DFT results

We ran PET-OMAD-S (machine-learned potential) on Ga4Al3Sb7 [R3m] and found that its formation energy is -0.12 eV/atom.
We ran HISS on ordered Hg0.75Zn0.25S0.25Te0.75 [R3m] and found that its electron effective mass is 0.06 m_e.
When Ag5SnSb [P4/mmm] is calculated with DFT-HSE06, the lowest optical phonon at the zone centre (negative if imaginary) is 22.30 cm⁻¹.
We ran PBEsol+U on CdMn2TiO6 [R3] (remark: doubtful) and found that its hole mass (harmonic mean over directions) is 1.312 m_e.
When Sr2MgSb2 [Cmc2_1] (-1.6% axial strain in the [001] direction) is calculated with DFT-r2SCAN, the energy relative to the unstrained cell is 0.750 meV/atom and the uniaxial stress, positive in tension is -0.430 GPa.
When WPtCd [P4/nmm] (biaxially strained by -1.5% in the (001) plane) is calculated with DFT-HSE06 (remark: without LO-TO splitting), the highest zone-center phonon is 229 cm-1.
We ran DFT-r2SCAN on Au2AgPdIn2 [C2] (remark: doubtful: the cells may differ in a second way, such as a distortion that only some of them made, so their differences needn't come from the stated change; without LO-TO splitting) and found that its highest zone-center phonon is 155 cm-1.
When GaAl2N3 [P3m1] (biaxially strained by +1% in the (0001) plane) is calculated with DFT-r2SCAN, the lattice constant a is 3.152 Å, the lattice constant c is 7.618 Å, the density is 4.198 g/cm³, the mean distance to the nearest neighbour is 1.902 Å, the shortest distance from Ga to its first shell of neighbours is 1.942 Å and the longest distance from Ga to its first shell of neighbours is 1.963 Å.
We ran evGW0@r2SCAN on CdZn2S3 [I-4m2] (biaxially strained by +3% in the (001) plane) and found that its theoretical smallest direct gap is 2.944 eV.
When rock-salt MgS [Fm-3m] is calculated with DFT-HSE06, the theoretical smallest direct gap is 4.865 eV.
When CoPt [Pmma] is calculated with DFT-PBEsol (remark: without LO-TO splitting), the highest zone-center phonon is 241 cm-1.
We ran DFT-r2SCAN on K2BaTa2O7 [I4/mmm] (keeping the K2SrTa2O7 lattice) and found that its lowest optical phonon at the zone centre (negative if imaginary) is 72.99 cm⁻¹, its mean electronic relative permittivity is 3.962, its long-wavelength refractive index (mean over directions) is 1.990 and its birefringence (extraordinary less ordinary index) is -0.127.
When Be4S3O [P-43m] is calculated with DFT-PBEsol, the volume is 12.1 Å³/atom.
When LaCuGaAl2 [Imm2] is calculated with DFT-r2SCAN, the resistivity at 300 K is 17.2 μΩ cm.
When Mo2Cu3Ag3 [Amm2] is calculated with DFT-r2SCAN, the density is 9.825 g/cm³, the mean distance to the nearest neighbour is 2.632 Å, the lattice constant a is 4.331 Å, the lattice constant b is 5.596 Å, the lattice constant c is 9.849 Å and the mean distance from the Cu site to its 12 nearest neighbours is 2.758 Å.
When Y4NO3 [Pm-3m] is calculated with optB86b-vdW, the density of states within about 0.2 eV of the Fermi level is 0.282 states/eV per atom.
When ZrWMo2 [Fm-3m] is calculated with DFT-PBEsol, the lowest optical phonon at the zone centre (negative if imaginary) is 178.7 cm⁻¹, the electron-phonon coupling constant λ is 0.344 and the electrons' mean free path at 300 K is 10.81 nm.
We ran optB88-vdW on L12 TiAl3 [Pm-3m] and found that its volume is 15.7 Å³/atom.
We ran r2SCAN+D3(BJ) on NaLi2AcP2 [P-3m1] (-4.5% biaxial strain in the (0001) plane) and found that its energy relative to the unstrained cell is 35.88 meV/atom and its mean in-plane stress, positive in tension is -6.847 GPa.
We ran MACE-MPA-0 (machine-learned potential) on ZnRh2In [Fm-3m] (remark: without LO-TO splitting) and found that its highest zone-center phonon is 185 cm-1.
When TiMoS3Se [P3m1] is calculated with HSE06+D3(BJ), the volume is 17.8 Å³/atom.
We ran DFT-PBEsol on Mg3Hf2TiIr3Al3 [Imm2] (biaxially strained by -0.75% in the (001) plane) (remark: without LO-TO splitting) and found that its highest zone-center phonon is 388 cm-1.
We ran DFT-r2SCAN on Ba4SbTe2Cl [I4/mmm] and found that its theoretical band gap is 0.91 eV.
We ran rigid-ion Morse (force field) on ordered Mg0.5Zn0.5O [R3m] (biaxially strained by -1% in the (0001) plane) and found that its volume is 11.7 Å³/atom.